Computed values

PBEsol run on Ni2Cl5F3 (Cm, No. 8), lattice fixed to that of Pd2Cl5F3 finished: calculated band gap = 0.00 eV
HSE06 run on TiMoZr2Si4 (Pm, No. 6) finished: calculated band gap = 0.00 eV
M06-SX run on MgAsSe2Br (C2/m, No. 12), lattice fixed to that of MgSbSe2Br finished: calculated band gap = 1.89 eV
AM05 run on NiNb5 (P4/mmm, No. 123) finished: calculated band gap = 0.00 eV
HSEsol run on GaAgY (P6_3/mmc, No. 194) finished: calculated band gap = 0.00 eV
HSE06 run on SnMg4S5 (Immm, No. 71) finished: calculated band gap = 1.34 eV
evGW@r²SCAN run on Mo4SeTe7 (Cm) finished: calculated band gap = 1.24 eV
HSE06 run on AgLuMg2 (F-43m, No. 216), lattice fixed to that of Mg2LaAg finished: calculated band gap = 0.00 eV
HISS run on AuAgY2Te (P-6m2, No. 187), under an applied pressure of 6 GPa finished: calculated band gap = 0.00 eV
r²SCAN+D3(BJ) run on Mg2GeO4 (Cmc2_1, No. 36) finished: calculated band gap = 4.24 eV [expt.: Mg2GeO4 (spinel, Fd-3m): optical gap = 5.1 eV (film, spectroscopic ellipsometry)]
HSE06 run on Al3PBi2 (P3m1, No. 156), lattice fixed to that of Al3PSb2 finished: calculated band gap = 0.26 eV
DD-r²SCANH run on TiZr2S3H3Br3 (Cm, No. 8) finished: calculated band gap = 2.39 eV
LDA run on TiNbRh4Al2 (Pmm2) finished: calculated band gap = 0.00 eV
HSE06 run on ZnHg2Cd2Se5 (R3m, No. 160), +1.2% equibiaxial strain in (10-10) finished: calculated band gap = 0.52 eV
HSE06 run on monoclinic Ga2S3, under an applied pressure of 4 GPa finished: calculated band gap = 3.14 eV [expt.: Ga2S3 (Cc) at ambient pressure: band gap = 3.2 eV]
B3PW91 run on TlAlS2 (I-4m2) finished: calculated band gap = 2.68 eV
r²SCAN+rVV10 run on PdNiSn4 (P4/mmm), at 6 GPa finished: calculated band gap = 0.00 eV
HSE06 run on HfMgO3 (R-3, No. 148) finished: calculated band gap = 6.73 eV
HSE06 run on Al2AgCuO4 (P-6m2, No. 187), 1/1 superlattice finished: calculated band gap = 2.39 eV
GLLB-SC run on SiI4 (I-42m, No. 121) finished: calculated band gap = 4.48 eV
HSE12 run on Al3Ag2Sr (P6/mmm, No. 191) finished: calculated band gap = 0.00 eV
PBEsol+D3(BJ) run on AgLi3Ge2O6 (P2_1, No. 4) finished: calculated band gap = 1.27 eV
HSE06 run on Li2RbCsI4 (Imm2, No. 44), +2% equibiaxial strain in (100), other strain components zero finished: calculated band gap = 4.56 eV
HSE06 run on BaAg2TiF8 (P2/m), +0.75% biaxial strain in the (100) plane finished: calculated band gap = 3.82 eV